Crystal & Space group & Case & Theory & Remark & Result \\
\hline
dissociation of adsorbed Mo(CH$_3$C(O)CHC(CH$_2$)O) into Mo* and CH$_3$C(O)CHC(CH$_2$)O* on Mo(321) & - & - & harmonic transition-state theory on optB88-vdW//rev-vdW-DF2 & the same calculation in rev-vdW-DF2 missed its lab check on barriers & log₁₀ of the forward rate constant k$_f$ (s⁻¹) at 200 °C 4.4; log₁₀ of the forward rate constant k$_f$ (s⁻¹) at 300 °C 5.8; log₁₀ of the forward rate constant k$_f$ (s⁻¹) at 400 °C 6.8; common logarithm of the rate constant of the back reaction in s⁻¹ per site, at 300 °C and unit coverages 5.4 \\
Ru(0001) (clean surface) & - & ordered monolayer of the carboxylic acid C7H6O2 (R-COOH → RCOO* + ½ H2, R = phenyl), 3.97 molecules per nm², 2 per cell & r2SCAN+rVV10 on rev-vdW-DF2 geometries & not checked against measurements & per-molecule reaction energy ΔE$_r$ (from the uncoated surface and gaseous reactant, ΔE$_r$ < 0 favorable) -1.94 eV; work function of the unfunctionalized surface 5.17 eV \\
wurtzite beryllium oxide & P6$_3$mc & H interstitial complexed with the H interstitial, charge 0, atom: O with 4 Be at 1.61 to 1.72 Å, 1.8 Å from the defect & r2SCAN ΔSCF & such values missed their lab check & E$_B$(O 1s) − E$_B$(O 1s, perfect crystal) -0.28 eV; O 1s initial-state CLS vs. defect-free bulk -0.16 eV; final-state relaxation contribution to the O 1s BE shift from the perfect-lattice value -0.12 eV \\
the aqueous half-reaction [Cr(H2O)6]³⁺ + e⁻ ⇌ [Cr(H2O)6]²⁺ & - & - & ωB97M-V/SMD//B3LYP-D4 with 12 explicit outer waters & the method's mean absolute error on like measurements is 0.19 V & standard reduction potential E° versus the standard hydrogen electrode -0.38 V \\
Al-doped HfO2/SiO2 on Si(001) & - & O atom (bonded to 2 Si at 1.62 to 1.63 Å with an angle of 125°; 2.5 Å into the amorphous SiO2 from the SiO2/HfO2 interface nearest the channel's upper face) in a stack & r2SCAN ΔSCF on HSE06 geometries & atoms' shifts narrowly missed their lab check; one small model of the interface & O 1s core-level shift (CLS) from the average BE inside the amorphous SiO$_2$ covering the channel's upper face 0.29 eV \\
amorphous InGaZnO$_4$ quenched at 270 K/ps & - & Ga atom (neighbours O at 1.82, 1.86, 1.89 and 1.93 Å; nearest metal Zn at 3.27 Å; 2.43 Å from the defect) at interstitial H (charge +1; as a hydroxyl; nearest metals Ga at 2.4 Å, In at 2.6 Å, In at 2.8 Å, Zn at 2.9 Å and Ga at 3.1 Å) & HSE06 on r2SCAN geometries & such values missed their lab check; a learned potential made the glass & ⁷¹Ga quadrupole coupling C_Q (eQV_zz/h) 17.0 MHz; electric field gradient asymmetry parameter 0.16 \\
4H-silicon carbide & P6$_3$mc & substitutional S on the Si site, on the quasi-cubic site of Si, net spin 1 μB at charge -1 and 0 μB at charge -2 & DD-r2SCAN & such values missed their lab check & luminescence band width at 0 K for capture of a hole by the defect with charge -2 0.41 eV \\
amorphous In-Ga-O with In:Ga = 3:1 & - & Ga atom (bonded to 4 O at 1.82 to 1.89 Å), defect-free, quenched sample 4 & r2SCAN with semicore states & such values missed their lab check; a learned potential made the glass & ⁷¹Ga quadrupole coupling C_Q (eQV_zz/h) 21.1 MHz \\